compound  case  method  remark  result
amorphous oxide with a metal composition of In:Ga:Zn = 2:1:1  Zn atom (bonded to 4 O at 1.94 to 2.07 Å), sample 4, generated by quenching, no defect introduced  LAK on r2SCAN geometries  such values missed their lab check; a learned potential made the glass  electric quadrupole interaction constant C_Q(⁶⁷Zn) -20.0 MHz
free-standing (101) slab of tetragonal (P42/nmc) ZrO2 with 5 cation layers  HF adsorbed on both surfaces at 1 per 45 Å² each, indexed to lattice parameters 3.6, 3.6 and 5.2 Å  one-shot HSE06 on r2SCAN+rVV10 orbitals and geometries  not checked against measurements; sensitive to the arrangement of H; the k-mesh can miss a band edge  ionization energy averaged over both surfaces 8.38 eV; electron affinity E_vac − E_C (avg. of both sides) 2.59 eV; theoretical bandgap (counting any surface states) 5.79 eV